Calculated properties

When ZnMg5S3Se3 (space group R3) is calculated with r2SCAN+rVV10+SOC, the formation energy is -1.44 eV/atom.
We ran vdW-DF3-opt2 on calcium trisulfide (space group Aea2) and found that its formation energy is -1.18 eV/atom.
When BeCdSn2SbAs3 (space group Cm) is calculated with hybrid DFT (HSE06), the formation energy is -0.17 eV/atom.
We ran DFT (PBEsol) on PtCu2Ru3Zr3Sc3 (space group Imm2) and found that its formation energy is -0.55 eV/atom.
We ran DFT (PBEsol) on thallium aluminum hydride (Tl2AlH5) (space group P4/mmm) and found that its formation energy is 0.17 eV/atom.
When MnIn12 (space group Im-3) is calculated with DFT (r2SCAN), the formation energy is 0.00 eV/atom.
We ran DFT-LDA on manganese silver arsenide (Mn3AgAs) (space group P-4m2) and found that its formation energy is 0.78 eV/atom.
When Zn2Pt2Rh2VNb (space group C222) is calculated with r2SCAN+D3(BJ)-ATM, the formation energy is -0.59 eV/atom.
When intermetallic ZrCuAg2 (space group I-4m2) is calculated with PET-OMAD-S (machine-learned potential), the formation energy is -0.05 eV/atom.
We ran rSCAN on CaIr2SiP (space group I4mm) and found that its formation energy is -0.98 eV/atom.
We ran DFT (PBEsol) on ordered In0.2Al0.8As0.4P0.6 (space group R3m) and found that its formation energy is -0.43 eV/atom.
We ran DFT (r2SCAN) on ordered AlTe0.5Se0.5 (space group C2) and found that its formation energy is -0.31 eV/atom.
We ran DFT (PBEsol) on lithium barium antimonide (LiBaSb) (space group P6_3/mmc) and found that its formation energy is -0.97 eV/atom.
We ran SevenNet-l3i5 (machine-learned potential) on intermetallic SrPd2Al (space group P6_3/mmc) and found that its formation energy is -0.75 eV/atom.
We ran DFT-LDA on WN (space group Pnma) and found that its formation energy is -0.65 eV/atom. Experiment gives WN (δ, WC-type, P-6m2) a formation enthalpy of -24.5 kJ/mol, or -0.127 eV/atom (298 K).
We ran r2SCAN+D3(BJ) on intermetallic Ti3Zn2Cd (space group Cmmm) and found that its formation energy is -0.18 eV/atom.
We ran DFT (PBEsol) on lithium barium ruthenium oxide (LiBa2RuO6) (space group Fm-3m) and found that its formation energy is -2.00 eV/atom.
We ran DFT-LDA on zirconium titanium oxide (Zr5TiO6) (space group P-6) (remark: doubtful: it includes the strain energy of another functional's geometry) and found that its formation energy is -3.10 eV/atom.
We ran PET-OMAD-S (machine-learned potential) on InAl2P2Bi (space group P3m1) and found that its formation energy is -0.17 eV/atom.
When intermetallic Mn2Co3Al (space group Cmmm) is calculated with r2SCAN+rVV10, the formation energy is -0.31 eV/atom.
When lanthanum palladium silicide (LaPd3Si) (space group P4mm) is calculated with hybrid DFT (HSE06) (remark: doubtful: it includes the strain energy of another functional's geometry), the formation energy is -1.04 eV/atom.
When cadmium metatantalate (space group Imm2) is calculated with r2SCAN+rVV10, the formation energy is -2.74 eV/atom.
When SrGeS2 (space group Pm) is calculated with PET-OMat-S (machine-learned potential), the formation energy is -1.20 eV/atom.
We ran DFT-LDA on In2GaPSb2 (space group I-4m2) (remark: doubtful: it includes the strain energy of another functional's geometry) and found that its formation energy is -0.11 eV/atom.
We ran MACE-MPA-0 (machine-learned potential) on intermetallic TiNb5W2Al4 (space group I4mm) and found that its formation energy is -0.17 eV/atom.
We ran DFT-LDA on silver antimonide (Ag2Sb) (space group Fm-3m) and found that its formation energy is 0.14 eV/atom.
We ran optB86b-vdW on zirconium arsenide (Zr2As) (space group P4/nmm) and found that its formation energy is -0.91 eV/atom.
When CuAgSb2S4 (space group I-42m) is calculated with SevenNet-l3i5 (machine-learned potential), the formation energy is -0.09 eV/atom.
When intermetallic ScRuCoIn (space group F-43m) is calculated with GAM, the formation energy is -0.16 eV/atom.
When yttrium tin antimonide (YSn3Sb4) (space group Pm-3m) is calculated with hybrid DFT (HSE06) (remark: doubtful: it includes the strain energy of another functional's geometry), the formation energy is -0.24 eV/atom.
We ran DFT (PBEsol) on ordered Li3As0.5Sb0.5 (space group P-6m2) and found that its formation energy is -0.66 eV/atom.
When intermetallic MgZrIrIn (space group F-43m) is calculated with DFT (PBEsol), the formation energy is -0.50 eV/atom.